DFT results

At the HSE06 on r2SCAN geometries level, an In atom (bonded to 6 O; 3.42 Å from the defect) at interstitial H (charge -1; as a hydroxyl; nearest metals In at 2.6 Å, Ga at 2.6 Å, Ga at 3.1 Å, In at 3.3 Å and Ga at 3.4 Å) in reduced-density amorphous InGaZnO4 (ρ = 5.53 g cm⁻³) (remark: such values missed their lab check, which had only other elements; a learned potential made the glass; metals trap two of the electrons, and in HSE06 such forms are almost never as stable as charge +1) shows a nuclear quadrupole interaction constant C_Q(¹¹⁵In) of 199 MHz.